orthorhombic Si2GeO6 in C222, orthorhombic was studied in PBE (remark: doubtful: the cell and its end members may not have kept one structure), where its SiO2–GeO2 mixing energy (P6422 endmembers as reference) equals 4.028 meV per atom.